{"formula": "HfO2 in the tetragonal P42/nmc structure with Cr replacing 6.25% of the cations, charge-balanced by vacancies on 1.56% of the O sites", "case": "zero external stress, random alloy modelled by one Hf30Cr2O63 SQS", "xc": "r²SCAN+rVV10", "remark": "not checked against measurements; the tetragonal cell is distorted, and is tetragonal only on average", "Hill-averaged bulk modulus [GPa]": 187, "polycrystalline shear modulus in the Hill approximation [GPa]": 51}
{"formula": "ZnEt2 adsorbed on a free monolayer of WS2", "case": "coverage 0.72 per nm², intact", "xc": "r²SCAN+rVV10", "net atoms-in-molecules (Bader) charge on the adsorbate [e]": 0.00, "vacuum level shift upon adsorption [eV]": -0.04}
{"formula": "gaseous Ru(CO)3(NMe3)⁻", "case": "doublet, anion of: tricarbonyl(trimethylamine)ruthenium", "xc": "ωB97X-D3(BJ)", "largest C–Ru–N bond angle [degrees]": 148}
{"formula": "pristine Mo(110) surface", "case": "reaction EtSH → SEt* + H* (dissociative adsorption), 1.12 nm² surface cell", "xc": "r²SCAN+rVV10", "remark": "not checked against measurements", "adsorption energy before reaction (negative if bound) [eV]": -1.91, "reaction energy relative to the separated reactants [eV]": -3.67}
{"formula": "4H-carborundum", "case": "B-for-C substitution (B_C), at the k site of C, total magnetic moment 1 μ_B for q = 0 and 0 μ_B for q = -1", "xc": "DD-r²SCAN + one-dimensional multiphonon theory with HSE06 coupling", "remark": "the carrier changes its orbital on the way; from an extrapolated curve; near or past the s-wave limit, so it only shows fast capture; such values missed their lab check badly, and real capture can be far faster", "direct multiphonon-emission cross section for valence-band hole capture at room temperature, q = -1 [cm²]": 1.7e-13}
{"formula": "(100) LiF", "case": "reaction Li* + F* + HBr(g) → LiBr* + HF(g) at a top Li atom (originally bonded to 5 F), 1.18 nm² surface cell", "xc": "rev-vdW-DF2//r²SCAN+rVV10", "remark": "not checked against measurements", "ligand uptake energy (negative = exothermic) [eV]": 0.42}
{"formula": "InGaZnO4", "sg": "P2/m", "case": "Au on Ga's site, Ga and Zn ordered in rows, charge +1, spin 1/2, about Cs symmetry, nucleus: Ga with 5 O at 1.89 to 2.10 Å, 2.1 Å from the atom with the most spin", "xc": "HSE06", "⁶⁹Ga quadrupole coupling constant [MHz]": 19.6, "η": 0.08, "net spin within the atom's Voronoi cell [electrons]": -0.005, "spin-up minus spin-down s occupation in the atom's PAW sphere [electrons]": -0.002, "p-projected spin magnetization within the atom's PAW sphere [electrons]": -0.004}
{"formula": "gaseous TaI4", "case": "at 10 Pa with 100 Pa N2 as the bath gas", "xc": "unimolecular rate theory on ωB97M-V//PBE0-D3(BJ)", "remark": "this method missed its lab check on main-group rates", "upper-limit log10 k_tot (k_tot in s⁻¹), single-step unimolecular dissociation, all channels, 100 °C": -22.1, "upper-limit log10 k_tot (k_tot in s⁻¹), single-step unimolecular dissociation, all channels, 200 °C": -14.4, "upper-limit log10 k_tot (k_tot in s⁻¹), single-step unimolecular dissociation, all channels, 300 °C": -9.5, "upper-limit log10 k_tot (k_tot in s⁻¹), single-step unimolecular dissociation, all channels, 400 °C": -6.2, "T(k_tot,upper = 0.01 s⁻¹) for one-step unimolecular decomposition [°C]": 605}
{"formula": "gas-phase reaction SiCl4(SMe2) → SiCl4 + Me2S", "xc": "r²SCAN-D4//PBE0-D3(BJ)", "remark": "not checked against measurements; a ligand is only loosely held", "bond dissociation enthalpy at 298 K [kJ/mol]": 9.2}
{"formula": "single gas-phase pair of neutral Si and Hg atoms", "case": "lowest-energy spin-unrestricted solution found", "xc": "scalar-relativistic r²SCAN", "number of excess majority-spin electrons at a distance of 0.25 Å": 0.00, "number of excess majority-spin electrons at a distance of 0.3 Å": 0.00, "number of excess majority-spin electrons at a distance of 0.35 Å": 0.00, "number of excess majority-spin electrons at a distance of 0.4 Å": 0.00, "number of excess majority-spin electrons at a distance of 0.45 Å": 0.00, "number of excess majority-spin electrons at a distance of 0.5 Å": 0.00}
{"formula": "monolayer In2Se3 with the α-In2Se3-type structure", "case": "relaxed from an initially polar configuration at a biaxial strain of -4%, lower cations in fourfold and upper cations in sixfold coordination", "xc": "PBEsol with spin-orbit coupling", "remark": "not checked against measurements; another form is lower than the polar one", "valence-band maximum (VBM) at Γ vs. vacuum above the slab [eV]": -5.893, "vacuum-aligned CBM at the Gamma point (top-side vacuum reference) [eV]": -5.202}
{"formula": "Ga/Nb co-doped tetragonal HfO2 (P42/nmc) with 12.5% Ga and 12.5% Nb on the cation sites", "case": "zero external stress, random alloy modelled by one Hf24Ga4Nb4O64 SQS", "xc": "PBEsol", "remark": "the same calculation in r2SCAN+rVV10 missed its lab check; the tetragonal cell is distorted, and is tetragonal only on average; the cell is held, and may deform if free; linear only in small fields", "average low-frequency dielectric constant at constant strain": 49.4, "minimum principal static dielectric constant (clamped, constant strain)": 20.2, "intermediate principal static dielectric constant (strain-clamped)": 60.9, "highest principal static k value at fixed strain": 67.1}